Calculated properties

Task: estimate the HSE06 on r2SCAN geometries result for an O atom (bonded to 1 In, 1 Ga and 1 Zn at 1.92 to 2.14 Å) in amorphous In-Ga-Zn-O (In:Ga:Zn = 2:1:1) (pristine structure from quench run 8) (remark: such values missed their lab check; a learned potential made the glass).
Answer: NQCC C_Q for ¹⁷O 5.76 MHz

Q: What does HSE06 on r2SCAN geometries give for an O atom (bonded to 3 In; 2.58 Å from the defect) at interstitial H (charge -1; as H on metal; nearest metals In at 1.9 Å, In at 2.0 Å, In at 2.7 Å, In at 2.9 Å and In at 3.5 Å) in amorphous In-Ga-Zn oxide (In:Ga:Zn = 4:1:1) (remark: such values missed their lab check; a learned potential made the glass; usually not the lowest form at this charge)?
A: The NQCC C_Q for ¹⁷O is 5.72 MHz.

Q: What does r2SCAN give for an O atom (bonded to 1 In, 1 Ga and 2 Zn; 2.86 Å from the defect) at interstitial H (charge -1; as a hydroxyl; nearest metals Ga at 2.3 Å, Zn at 2.6 Å, In at 2.7 Å, Ga at 2.8 Å and In at 2.8 Å) in amorphous In-Ga-Zn oxide (In:Ga:Zn = 3:1:2) (remark: such values missed their lab check; a learned potential made the glass; it may ionize in a larger cell; metals trap two of the electrons, and in HSE06 such forms are almost never as stable as charge +1)?
A: The NQCC C_Q for ¹⁷O is 1.93 MHz and the asymmetry parameter η of the electric field gradient tensor is 0.73.

Task: estimate the r2SCAN result for an O atom (bonded to 3 In and 1 Ga at 1.94 to 2.38 Å) in amorphous oxide of In and Ga in the atomic ratio 1:1 (pristine structure from quench run 6) (remark: such values missed their lab check; a learned potential made the glass).
Answer: NQCC C_Q for ¹⁷O -2.01 MHz and asymmetry parameter η of the electric field gradient tensor 0.67

Task: estimate the HSE06 on r2SCAN geometries result for an O atom (bonded to 1 Ga and 3 Zn; 3.95 Å from the defect) at an O vacancy holding one H (charge +1; as H on metal; the missing O was bonded to 1 Ga and 3 Zn; nearest metals Zn at 1.8 Å, Zn at 1.9 Å, Zn at 2.8 Å, Ga at 3.0 Å and Zn at 3.2 Å) in amorphous oxide of Ga and Zn in the atomic ratio 1:2 (remark: such values missed their lab check; a learned potential made the glass; includes a lasting rearrangement of the glass).
Answer: NQCC C_Q for ¹⁷O -3.09 MHz

Task: estimate the LAK on r2SCAN geometries result for an O atom (bonded to 1 Ga and 2 Zn; to 2 Ga and 2 Zn without the defect; 3.23 Å from the defect) at interstitial H (charge -1; as a hydroxyl; nearest metals Zn at 2.2 Å, Zn at 2.5 Å, Ga at 2.7 Å, Ga at 2.8 Å and Ga at 3.0 Å) in amorphous oxide of Ga and Zn in the atomic ratio 1:1 (remark: such values missed their lab check; a learned potential made the glass; metals trap two of the electrons).
Answer: NQCC C_Q for ¹⁷O -3.24 MHz

Task: estimate the LAK on r2SCAN geometries result for an O atom (bonded to 3 In and 1 Zn; 2.92 Å from the defect) at interstitial H (charge +1; as a hydroxyl; nearest metals Zn at 2.4 Å, In at 2.5 Å, In at 2.6 Å, In at 2.7 Å and Zn at 2.8 Å) in amorphous In-Zn oxide (In:Zn = 2:1) (remark: such values missed their lab check; a learned potential made the glass).
Answer: NQCC C_Q for ¹⁷O 1.37 MHz

Task: estimate the HSE06 on r2SCAN geometries result for an O atom (bonded to 3 Ga; to 2 Ga and 1 Zn without the defect; 2.67 Å from the defect) at interstitial H (charge -1; as H on metal; nearest metals Ga at 1.5 Å, Zn at 2.2 Å, Ga at 2.7 Å, Ga at 3.0 Å and Ga at 3.3 Å) in amorphous oxide of Ga and Zn in the atomic ratio 5:1 (remark: such values missed their lab check; a learned potential made the glass; usually not the lowest form at this charge; includes a lasting rearrangement of the glass; the sign means little, as η is near 1).
Answer: NQCC C_Q for ¹⁷O 5.33 MHz

Task: estimate the LAK on r2SCAN geometries result for an O atom (bonded to 2 In and 1 Ga; 2.89 Å from the defect) at an O vacancy holding one H (charge -1; as H on metal; the missing O was bonded to 1 In and 2 Ga; nearest metals Ga at 1.8 Å, In at 2.1 Å, Ga at 2.1 Å, Ga at 3.4 Å and Ga at 3.6 Å) in amorphous In-Ga oxide (In:Ga = 1:5) (remark: such values missed their lab check; a learned potential made the glass; metals trap two of the electrons, and in HSE06 such forms are almost never as stable as charge +1).
Answer: NQCC C_Q for ¹⁷O 4.00 MHz

Q: What does r2SCAN give for an O atom (bonded to 2 In and 1 Ga; 1.96 Å from the defect) at interstitial H (charge +1; as a hydroxyl; nearest metals Ga at 2.4 Å, Ga at 2.5 Å, In at 2.7 Å, Ga at 2.9 Å and Ga at 3.0 Å) in amorphous In-Ga-Zn-O (In:Ga:Zn = 2:3:1) (remark: such values missed their lab check; a learned potential made the glass)?
A: The NQCC C_Q for ¹⁷O is 4.46 MHz and the asymmetry parameter η of the electric field gradient tensor is 0.47.

Task: estimate the LAK on r2SCAN geometries result for an O atom (bonded to 3 Ga; 3.49 Å from the defect) at an O vacancy (charge +2; the missing O was bonded to 3 Ga; nearest metals Ga at 2.4 Å, Ga at 2.7 Å, Ga at 2.9 Å, Ga at 3.3 Å and Ga at 3.5 Å) in amorphous In-Ga-Zn-O (In:Ga:Zn = 1:4:1) (remark: such values missed their lab check; a learned potential made the glass).
Answer: NQCC C_Q for ¹⁷O 6.01 MHz

Task: estimate the HSE06 on r2SCAN geometries result for an O atom (bonded to 1 In and 3 Zn at 1.96 to 2.18 Å) in amorphous oxide of In and Zn in the atomic ratio 1:2 (pristine structure from quench run 5) (remark: such values missed their lab check; a learned potential made the glass).
Answer: NQCC C_Q for ¹⁷O 3.21 MHz

Task: estimate the r2SCAN result for an O atom (bonded to 2 In and 1 Ga; 3.85 Å from the defect) at an O vacancy (charge 0; the missing O was bonded to 3 Ga; nearest metals Ga at 1.5 Å, Ga at 1.5 Å, Ga at 2.4 Å, Ga at 3.0 Å and Ga at 3.0 Å) in amorphous oxide of In and Ga in the atomic ratio 1:2 (remark: such values missed their lab check; a learned potential made the glass).
Answer: NQCC C_Q for ¹⁷O 3.03 MHz and asymmetry parameter η of the electric field gradient tensor 0.89

Task: estimate the HSE06 on r2SCAN geometries result for an O atom (bonded to 1 Ga and 3 Zn; 2.80 Å from the defect) at an O vacancy holding one H (charge +1; as H on metal; the missing O was bonded to 1 Ga and 3 Zn; nearest metals Zn at 1.6 Å, Ga at 2.3 Å, Zn at 2.5 Å, Ga at 3.0 Å and Zn at 3.2 Å) in amorphous In-Ga-Zn-O (In:Ga:Zn = 1:3:6) (remark: such values missed their lab check; a learned potential made the glass).
Answer: NQCC C_Q for ¹⁷O 1.90 MHz

Q: What does LAK on r2SCAN geometries give for an O atom (bonded to 2 In and 2 Zn; 3.44 Å from the defect) at an O vacancy with one H 4.3 Å away (charge -1; as H on metal; the missing O was bonded to 2 In and 2 Zn; the metals nearest to the vacant site are In at 1.7 Å, Zn at 1.9 Å, Zn at 2.0 Å, Zn at 2.6 Å and Zn at 3.3 Å) in amorphous In-Ga-Zn-O (In:Ga:Zn = 1:1:2) (remark: such values missed their lab check; a learned potential made the glass; it may ionize in a larger cell; metals trap two of the electrons, and in HSE06 such forms are almost never as stable as charge +1; includes a lasting rearrangement of the glass)?
A: The NQCC C_Q for ¹⁷O is 2.75 MHz.

Q: What does HSE06 on r2SCAN geometries give for an O atom (bonded to 3 In; 1.88 Å from the defect) at interstitial H (charge +1; as a hydroxyl; nearest metals In at 2.6 Å, In at 2.8 Å, In at 2.9 Å, In at 2.9 Å and In at 3.1 Å) in amorphous oxide of In and Zn in the atomic ratio 5:1 (remark: such values missed their lab check; a learned potential made the glass)?
A: The NQCC C_Q for ¹⁷O is 4.27 MHz.